Computed values

Crystal, Symmetry, Case, Functional, Result
Ga₂NbTa₂, P4/mbm, -, r²SCAN+SOC, density of states within about 0.4 eV of the Fermi level 0.348 states/eV per atom
BiNaO₆Zr₂, R3, "nitrogen on the oxygen site (4-fold site), 1 out of 18", r²SCAN+D3(BJ), substitution energy 5.2 eV
Mg₃Pt₂Rh, P-3m1, "neutral rhodium-site vacancy, 48 atoms per supercell, pure elements as reference", DFT-PBEsol, formation energy 0.9 eV
FeNi, I4₁/amd, "(101)-oriented surface, 12.5 Å thick", DFT (r2SCAN), mean distance to the nearest neighbour 2.446 Å; distance between the film's outermost nuclei 11.59 Å; shortest distance between two atoms 2.394 Å
scheelite-type ScVO4, I41/a, "Cr substituting for V, 1 in 4", DFT-PBEsol, substitution energy 2.4 eV
SrPdIn3Ga, Cm, -, PET-OMat-S (machine-learned potential), transverse speed of sound in a polycrystal 1.793 km/s; elastic Debye temperature 206.1 K
AgCl₆Cs₂Ir, Fm-3m, "(110)-oriented surface, 14.2 Å thick", hybrid DFT (HSE06), calculated smallest direct gap 1.826 eV
Al₃CoLa₃Sn₂, P-62m, -, DFT-PBEsol, bulk modulus 72 GPa